* LiMgPt4 (P-6), +1.2% biaxial strain in the (0001) plane: DFT-PBEsol (0001) out-of-plane strain -0.886 %
* CdI2-type MgI2 (P-3m1), -1.2% isotropic strain within the (0001) plane: PBE+D3(BJ) (0001) out-of-plane strain 0.650 %
* Ta3AlC2 (P63/mmc), +3.6% biaxial strain in the (0001) plane: DFT-r2SCAN (0001) out-of-plane strain -2.907 %
* silver arsenide (Ag5As) (R32), +1.6% isotropic strain within the (0001) plane: DFT-PBEsol (0001) out-of-plane strain -1.643 %
* MoSeTe (P-6m2), -1.5% biaxial strain in the (0001) plane: r2SCAN+D3(BJ) (0001) out-of-plane strain 0.703 %
* Lu-Re-Sn compound LuRe6Sn6 (P6/mmm), +1.2% isotropic strain within the (0001) plane: DFT-PBEsol (0001) out-of-plane strain -0.903 %
* technetium nitride (TcN) (P6_3/mmc), +1.2% isotropic strain within the (0001) plane: DFT-PBE (0001) out-of-plane strain -1.278 %
* platinum mercury telluride (Pt2HgTe3) (P-3m1), -3% isotropic strain within the (0001) plane: DFT-r2SCAN (0001) out-of-plane strain 3.279 %
* 2H-AgAlO2, +4.5% isotropic strain within the (0001) plane: DFT-PBEsol (0001) out-of-plane strain -1.353 %
* gallium aluminum oxide (GaAl3O6) (R-3), +1% isotropic strain within the (0001) plane: DFT-PBEsol (0001) out-of-plane strain -0.497 %
* Co-Ag compound CoAg (P3m1), -1% isotropic strain within the (0001) plane: DFT-PBEsol (0001) out-of-plane strain 0.778 %
* h-BN, +1.5% isotropic strain within the (0001) plane: r2SCAN+rVV10 (0001) out-of-plane strain 0.362 %
* Hf5NbC3N3 (P3m1), +1% isotropic strain within the (0001) plane: DFT-PBE (0001) out-of-plane strain -0.658 %
* low quartz (SiO2), -0.8% isotropic strain within the (0001) plane: DFT (LDA) (0001) out-of-plane strain 0.172 %
* Sc2SeTe2 (P-6m2), +1% isotropic strain within the (0001) plane: DFT-PBE (0001) out-of-plane strain -0.190 %
* TaMoSSe3 (P3m1), -0.5% isotropic strain within the (0001) plane: PBE+D3(BJ) (0001) out-of-plane strain 0.135 %